Calculated properties

According to r2SCAN-D4/SMD//B3LYP-D4, the aqueous Zr(OH)2F-OZr(OH)3 + HF2⁻ reaction (Zr–O cleavage, ZrO2 cluster model) (plus 3 explicit H2O, etchant conc. 1 M, route beginning with attachment of the incoming group to the metal) (remark: this method missed its lab check; the metal has fewer neighbors than in many solids, so may react far more easily than its film; the metal may hold too few waters; ωB97M-V's barriers on metals are below measured ones; forms with a further bridge, which can be much lower, were left out) has an activation free energy at 25 °C (largest rise from the reactants or any earlier minimum) of 52.7 kJ mol⁻¹ and a common logarithm of the transition-state theory (TST) rate per bond per second in 1 molar etchant at 25 °C of 3.6.
At the r2SCAN-D4/SMD//B3LYP-D4 level, aqueous-phase scission of the germanium–oxygen bond in Ge(OH)3-OGe(OH)3 (a molecular model for GeO2) by HF (1 M etchant, 3 more waters treated explicitly, associative channel) (remark: this method missed its lab check) shows an activation free energy at 25 °C (largest rise from the reactants or any earlier minimum) of 22.2 kJ mol⁻¹ and a common logarithm of the transition-state theory (TST) rate per bond per second in 1 molar etchant at 25 °C of 8.9.
According to LC-ωPBE-D3(BJ)/SMD//B3LYP-D4, Ge–H oxidation in GeH2(SiH3)–H (SiGe cluster model) by H2O2(aq) (+3 explicit H2O, 1 M etchant, 1-step oxidation) (remark: this method missed its lab check; B3LYP-D4 and ωB97M-V disagree, so the saddle may be misplaced; ωB97M-V's barriers for Ge and SiGe are far above those from measured etch rates) has an activation free energy at 25 °C (largest rise from the reactants or any earlier minimum) of 191.9 kJ mol⁻¹ and a common logarithm of the transition-state theory (TST) rate per bond per second in 1 molar etchant at 25 °C of -20.8.
According to LC-ωPBE-D3(BJ)/SMD//B3LYP-D4, the aqueous oxidation of the Ge-Ge bond of GeH2(GeH3)-GeH3 (a cluster model of germanium) by H2O2 with NH3 (1 mol dm⁻³ preassociated etchant, 3 further water molecules treated explicitly, oxidation in one elementary step) (remark: this method missed its lab check; ωB97M-V's barriers for Ge and SiGe are far above those from measured etch rates) has an activation free energy at 25 °C (largest rise from the reactants or any earlier minimum) of 172.6 kJ mol⁻¹ and a lg(k/s⁻¹) per bond from Eyring theory at 25 °C and c(preassociated etchant) = 1 mol/L of -17.4.
According to ωB97M-V/C-PCM//B3LYP-D4, the aqueous cleavage of the Si-O bond of Si(OSiH3)(OH)2-OSiH3 (a cluster model of SiO2) by H3PO4 (3 further explicit waters, etchant at 1 mol/L, associative path) (remark: this method missed its lab check) has an activation free energy at 25 °C (largest rise from the reactants or any earlier minimum) of 69.9 kJ mol⁻¹ and a common logarithm of the transition-state theory (TST) rate per bond per second in 1 molar etchant at 25 °C of 0.5.
At the ωB97M-V/C-PCM//B3LYP-D4 level, the breaking in water of the indium–oxygen bond of In(OH)2(H2O)-OIn(OH)2(H2O), a cluster mimicking In2O3, by NH2OH binding through its own oxygen (plus 3 explicit H2O, etchant conc. 1 M, route beginning with attachment of the incoming group to the metal) (remark: this method missed its lab check; the metal has fewer neighbors than in many solids, so may react far more easily than its film; the metal may hold too few waters; ωB97M-V's barriers on metals are below measured ones; forms with a further bridge, which can be much lower, were left out) shows a Δ‡G at 25 °C (greatest increase from the reactants or any preceding local minimum, counting those off the path) of 70.6 kJ mol⁻¹ and a common logarithm of the transition-state theory (TST) rate per bond per second in 1 molar etchant at 25 °C of 0.4.
At the PBE0-D3(BJ)/SMD//B3LYP-D4 level, the splitting of the Ge-Ge bond by HF under aqueous conditions in the Ge(GeH3)F2-GeH3 cluster representing germanium (direct reaction in 1 M etchant without forming an adduct, 3 extra explicit solvent waters) (remark: this method missed its lab check; ωB97M-V's barriers for Ge and SiGe are far above those from measured etch rates) shows an activation free energy at 25 °C (largest rise from the reactants or any earlier minimum) of 149.5 kJ mol⁻¹ and a common logarithm of the transition-state theory (TST) rate per bond per second in 1 molar etchant at 25 °C of -13.4.
At the ωB97M-V/SMD//B3LYP-D4 level, ethylenediamine-mediated aqueous Si–N bond hydrolysis in the Si(OH)3-NH2 cluster model of SiN_x (1 M etchant, 3 more waters treated explicitly, associative channel) (remark: this method missed its lab check; ωB97M-V's Si-N barriers are far below those from measured etch rates) shows an activation free energy at 25 °C (largest rise from the reactants or any earlier minimum) of 42.0 kJ mol⁻¹, a common logarithm of the transition-state theory (TST) rate per bond per second in 1 molar etchant at 25 °C of 5.4 and a decimal logarithm of the second-order Eyring rate coefficient per bond in dm³ mol⁻¹ s⁻¹ at 25 °C and infinite dilution of 5.4.
According to ωB97M-V/SMD//B3LYP-D4, the aqueous-phase Si-Si bond-breaking reaction of HF with Si(GeH3)2(OH)-SiH3 (a model compound for SiGe) (1 M etchant, 3 more waters treated explicitly, associative channel) (remark: this method missed its lab check) has an activation free energy at 25 °C (largest rise from the reactants or any earlier minimum) of 94.2 kJ mol⁻¹, a common logarithm of the transition-state theory (TST) rate per bond per second in 1 molar etchant at 25 °C of -3.7 and a decimal logarithm of the second-order Eyring rate coefficient per bond in dm³ mol⁻¹ s⁻¹ at 25 °C and infinite dilution of -3.7.
At the r2SCAN-D4/SMD//B3LYP-D4 level, aqueous Si-N bond rupture in the Si(OSiH3)3-NHSiH3 cluster model of Si oxynitride with HF2⁻ as the etching species (1 M etchant, 3 more waters treated explicitly, associative channel) (remark: this method missed its lab check; ωB97M-V's Si-N barriers are far below those from measured etch rates) shows an activation free energy at 25 °C (largest rise from the reactants or any earlier minimum) of 40.1 kJ mol⁻¹ and a common logarithm of the transition-state theory (TST) rate per bond per second in 1 molar etchant at 25 °C of 5.8.
At the r2SCAN-D4/SMD//B3LYP-D4 level, Si–Si bond cleavage by HF in water at the (100)-like SiHF-Si edge site of the H-terminated Si10 cage cluster (3 additional explicit water molecules, 1 M etchant, associative pathway, not the lowest path found) (remark: this method missed its lab check) shows an activation free energy at 25 °C (largest rise from the reactants or any earlier minimum) of 76.0 kJ mol⁻¹.
According to LC-ωPBE-D3(BJ)/SMD//B3LYP-D4, the aqueous cleavage of the Si-O bond of Si(OH)2-O in the ring Si(OH)2O(Si(OH)2O) (a cluster model of strained SiO2) by HF with H3O⁺ (3 additional explicit water molecules, 1 M preassociated etchant, alternative associative pathway, not the lowest path found) (remark: this method missed its lab check) has an activation free energy at 25 °C (largest rise from the reactants or any earlier minimum) of 39.8 kJ mol⁻¹.
At the PBE0-D3(BJ)/SMD//B3LYP-D4 level, Si-N bond scission by aqueous HF in Si(NH2)2F-NHSiH3 (a model cluster for Si3N4) (1 further explicit water, etchant at 1 mol/L, an alternative to the lowest path found, associative path) (remark: this method missed its lab check; ωB97M-V's Si-N barriers are far below those from measured etch rates) shows an activation free energy at 25 °C (largest rise from the reactants or any earlier minimum) of 87.9 kJ mol⁻¹.
According to PBE0-D3(BJ)/SMD//B3LYP-D4, the aqueous cleavage of the Si-O bond of Si(OPO(OH)2)(OSiH3)2-OSiH3 (a cluster model of SiO2) by acid hydrolysis with H3O⁺ (1 M etchant, 3 more waters treated explicitly, associative channel) (remark: this method missed its lab check; probably too high, as the hydronium must stay beside the bond) has an activation free energy at 25 °C (largest rise from the reactants or any earlier minimum) of 68.1 kJ mol⁻¹ and a common logarithm of the transition-state theory (TST) rate per bond per second in 1 molar etchant at 25 °C of 0.9.
According to r2SCAN-D4/SMD//B3LYP-D4, the aqueous cleavage of the Si-O bond of Si(OH)2F-OSi(OH)3 (a cluster model of SiO2) by H2PO4⁻ (3 further explicit waters, etchant at 1 mol/L, associative path) (remark: this method missed its lab check) has an activation free energy at 25 °C (largest rise from the reactants or any earlier minimum) of 54.2 kJ mol⁻¹ and a common logarithm of the transition-state theory (TST) rate per bond per second in 1 molar etchant at 25 °C of 3.3.
According to ωB97M-V/C-PCM//B3LYP-D4, the aqueous cleavage of the Hf-N bond of Hf(OH)3-NH2 (a cluster model of the oxidised surface of a nitride of Hf) by HF2⁻ (3 further explicit waters, etchant at 1 mol/L, a path on which the metal first binds the new group) (remark: this method missed its lab check; the metal has fewer neighbors than in many solids, so may react far more easily than its film; the metal may hold too few waters; ωB97M-V's barriers on metals are below measured ones) has an activation free energy at 25 °C (largest rise from the reactants or any earlier minimum) of 64.9 kJ mol⁻¹ and a common logarithm of the transition-state theory (TST) rate per bond per second in 1 molar etchant at 25 °C of 1.4.